Simulation summary

Lu₂SnCl₂ [P3̄m1], nanosheet, 1L; optB88-vdW; WF 3.56 eV
Ti₅TaN₆ (010) surface [C2/m], 13.5 Å slab; SOGGA; WF 3.16 eV
Ca₃Pd, (010)-oriented film, thickness ≈ 10 Å; PBEsol; WF 2.71 eV
BaYBi (100) surface [I4/mmm], 9.8 Å slab; r2SCAN; WF 2.93 eV
Ta₂Al₃, (100)-oriented film, thickness ~9 Å, Ge replacing the outermost Al atoms; r2SCAN; WF 4.15 eV
MoPt₂ (001) surface [Immm], 16.5 Å slab; r2SCAN+rVV10; WF 5.56 eV
PtNi₂Si₄ (112̄0) surface [R3̄m], 7.3 Å slab; PBEsol; WF 5.03 eV
eta-AuSn₄ (010) surface [Ccce], 5.9 Å slab; r2SCAN+D3(BJ)+SOC; WF 3.82 eV
Y₂Au₂Pb (100) surface [P4₂/mnm], 11.9 Å slab; PBEsol; WF 3.55 eV
Nb₂AuC (112̄0) surface [R3m], 4.7 Å slab; r2SCAN; WF 4.01 eV
MgPdGa (100) surface [Pnma], 5.8 Å slab; r2SCAN; WF 3.65 eV
HfAuCuIn, (110)-oriented film, thickness ~9 Å, Ag replacing the outermost Cu atoms; r2SCAN; WF 4.66 eV
Zr₂B (112̄0) surface [R3m], 9.5 Å slab; HSE06 (remark: doubtful: the cells may differ in a second way, such as a distortion that only some of them made, so their differences needn't come from the stated change); WF 3.21 eV
CaNiIn2, (001) film, about 8 Å thick, with Cd for the outermost In; HSE06; WF 3.85 eV
ScGeO (100) surface [P4/nmm], 5.5 Å slab; r2SCAN; WF 3.15 eV
SrPdZnSn2, (100) film, about 9 Å thick (on the ordered crystal's own axes), with Au for the outermost Pd; r2SCAN; WF 3.99 eV